Simulation summary

Within LDA, the (11-20) surface of MnBi (P63/mmc) (4.3 Å film) is found to have a work function of 4.48 eV.
Within r²SCAN, a 2D slab of Bi2Se4Zn is found to have an electron affinity of 4.54 eV.